Calculated properties

Pd6AgAu (C2/m) | r2SCAN meta-GGA | states at the Fermi level 1.07 per eV per atom
CrSnS2 (C2/m) | r2SCAN meta-GGA | states at the Fermi level per eV per atom of its element (Cr 3d) 0.10 | states at the Fermi level per eV per atom of its element (Sn 5s) 0.11 | states at the Fermi level per eV per atom of its element (Sn 5p) 0.30 | states at the Fermi level per eV per atom of its element (S 3p) 0.097
Mg2TiIr3 (Cmmm) | r2SCAN meta-GGA | states at the Fermi level 0.27 per eV per atom
K4MgW3O12 (P-1) | r2SCAN meta-GGA | elastic constant (C44) 19.3 GPa | elastic constant (C55) 12.8 GPa | elastic constant (C66) 14.3 GPa | elastic constant (C14) 6.1 GPa | elastic constant (C15) -3.4 GPa | elastic constant (C16) 4.2 GPa
Pt7SnSi2 (I4/mmm) | r2SCAN meta-GGA | elastic constant (C11) 312 GPa | elastic constant (C12) 213 GPa | elastic constant (C13) 161 GPa | elastic constant (C33) 319 GPa | elastic constant (C44) 48.3 GPa | elastic constant (C66) 132 GPa
Hf6PtAl2 (P-62m) | r2SCAN meta-GGA | interband ε2 (0.5 eV) 50 | interband ε2 (0.75 eV) 29 | interband ε2 (1 eV) 21 | interband ε2 (1.25 eV) 18 | interband ε2 (1.5 eV) 19 | interband ε2 (2 eV) 19
Y4NiSn8 (Pmm2) | r2SCAN meta-GGA | colour CIELAB (L*) 78 | colour CIELAB (a*) 1 | colour CIELAB (b*) 2 | colour CIELAB (C*) 2
Sc3IrIn3Si2 (P-62m) | r2SCAN meta-GGA | wavelength (dip in reflectance) 530 nm | reflectance (dip in reflectance) 45 %
BaLaCu2Si2 (P-3m1) | r2SCAN meta-GGA | electrons per atom (filled shells, Cu 3d) 9.7 | band centre from the Fermi level (filled shells, Cu 3d) -3.08 eV | electrons per atom (filled shells, Si 3p) 3.6 | band centre from the Fermi level (filled shells, Si 3p) -1.84 eV
CsRb2H3 (P-3m1) | r²SCAN+rVV10 | energy above hull 5 meV/atom | cohesive energy 1.86 eV/atom | density 3.05 g/cm³
CsNa4Ag3F12 (Im-3) | r2SCAN meta-GGA | mean Bader charge (Cs) 0.92 e | mean Bader charge (Na) 0.90 e | mean Bader charge (Ag) 1.31 e | mean Bader charge (F) -0.71 e
ScZrNiCu (Amm2) | r2SCAN meta-GGA (remark: elastically unstable) | elastic constant (C11) 170 GPa | elastic constant (C12) 102 GPa | elastic constant (C13) 101 GPa | elastic constant (C22) 148 GPa | elastic constant (C23) 77.1 GPa | elastic constant (C33) 179 GPa